First-principles data

bilayer of GaSe-type GaInSe2 (Se-Ga-In-Se from the bottom) sliding from AbbA BaaB to AbbA CbbC stacking, stacking sequence read from the bottom up, capital letters denote anions
functional: r²SCAN+rVV10
lattice constant (fixed at the lone layer's): 3.873 Å

α-In2Se3-structured In2Te3 bilayer, face to face through the fourfold sides, AcBbA BcCaB → AcBbA CaAbC sliding, stacking sequence read from the bottom up, capital letters denote anions
functional: LDA
remark: not checked against measurements; a layer's own planes slip at some shifts, so it may keep its form only by symmetry
lattice constant (fixed at the lone layer's): 4.264 Å
change in the electrostatic potential step (vacuum above minus below): 103.7 mV
switchable 2D polarization (half the magnitude of the change in the vertical dipole per area): 0.459 pC/m
peak interlayer shear stress: 384 MPa

6-layer stack of BN in Ab Bc Ca Bc Ca Bc stacking, stacking sequence read from the bottom up, capital letters denote anions
functional: r²SCAN+rVV10
lattice constant (fixed at the lone layer's): 2.498 Å
electrostatic potential step (vacuum above minus below): 123.6 mV
out-of-plane 2D polarization (positive upward): 1.094 pC/m

bilayer of WSiGeN4 (N-Ge-N-W-N-Si-N from the bottom) on WSiGeN4 (N-Si-N-W-N-Ge-N from the bottom) sliding from AbBcBbA BcCaCcB to AbBcBbA CaAbAaC stacking, stacking sequence read from the bottom up, capital letters denote anions
functional: optB86b-vdW
remark: not checked against measurements
lattice constant (fixed at the lone layer's): 2.957 Å
change in the electrostatic potential step (vacuum above minus below): -170.4 mV
switchable 2D polarization (half the magnitude of the change in the vertical dipole per area): 0.754 pC/m
peak interlayer shear stress: 503 MPa
2D elastic constant C11 of one layer: 508.2 N/m
2D elastic constant C12 of one layer: 147.5 N/m

a 6-layer stack of MoS2 in AbA BcB CaC AbA CaC AbA stacking, sites lettered from the bottom, anions in capitals
functional: r²SCAN+rVV10
lattice constant (fixed at the lone layer's): 3.171 Å
electrostatic potential step (vacuum above minus below): -167.1 mV
out-of-plane 2D polarization (positive upward): -1.48 pC/m

a parallel bilayer of CdI2-type ZnBr2 on SnS2 sliding from AbC AbC to AbC BcA stacking, sites lettered from the bottom, anions in capitals, strained to a common lattice
functional: LDA
remark: not checked against measurements
lattice constant: 3.633 Å
change in the electrostatic potential step (vacuum above minus below): -49.7 mV
switchable 2D polarization (half the magnitude of the change in the vertical dipole per area): 0.220 pC/m
sliding barrier (out of AbC AbC stacking): 16.90 meV per unit cell
sliding barrier per area (out of AbC AbC stacking): 1.479 meV/Å²
sliding barrier (out of AbC BcA stacking): 8.84 meV per unit cell

ZrSSe (S-Zr-Se from the bottom) on PtSe2 bilayer sliding from AbC AbC to AbC BcA stacking, bottom-up stacking notation, uppercase anions, strained into a commensurate 1×1 cell
functional: rev-vdW-DF2
remark: not checked against measurements
lattice constant: 3.713 Å
change in the electrostatic potential step (vacuum above minus below): -113.3 mV
switchable 2D polarization (half the magnitude of the change in the vertical dipole per area): 0.501 pC/m

bilayer of GaSe-type Ga2SeTe (Se-Ga-Ga-Te from the bottom) on SnSe2 sliding from AbC AbbA to AbC BccB stacking, bottom-up stacking notation, uppercase anions, strained into a commensurate 1×1 cell
functional: rev-vdW-DF2
remark: not checked against measurements
lattice constant: 3.892 Å